Simulation summary

[r2SCAN+rVV10] hydrogenated amorphous silicon carbonitride (SiCN:H) with 39% H (modelled as Si36N22C28H54), reaction Si-CH3 + H2S → Si-SH + CH4 of one molecule with one Si-CH3 bond, at one 1.86 Å bond picked as typical, with the attacked Si bonded to 2 N and 2 C, and the leaving C to 3 H and 1 Si at angles of 110°, 111° and 112° to the bond, before the molecule comes (remark: the glass is a bond-switching model): net atomic charge on the attacked Si (Bader) = 2.98 e, Bader charge on the leaving C atom = -0.79 e